DFT results

Q: What does HSE give for a Si atom (bonded to 1 O at 1.64 Å and 3 Si at 2.43 to 2.56 Å; 1.5 Å from the defect's centre; 0.1 Å into the Si from the Si/SiO2 interface at the channel's lower face) at an O vacancy (charge 0; 1.3 Å into the amorphous SiO2 from the Si/SiO2 interface at the channel's lower face) in a stack of HfO2/SiO2 on Si(001) (remark: one small model of the interface)?
A: The Si IAO charge (ground state) is 0.53 e.

Task: estimate the rev-vdW-DF2 result for Ir_5 cluster on an h-BN monolayer (lowest-lying isomer found, unreacted with the support) (remark: the same calculation in r2SCAN+rVV10 missed its lab check).
Answer: cluster binding energy per atom vs. separated adatoms on the surface (positive = bound) 3.26 eV, energy to remove one atom from the cluster as an isolated adatom 3.75 eV, formation energy per metal atom (reference: bulk metal) 3.44 eV, cluster binding energy per atom with respect to atoms in vacuum (> 0 if bound) 4.27 eV and reaction energy for dissociation into adsorbed fragments of 3 and 2 atoms 4.55 eV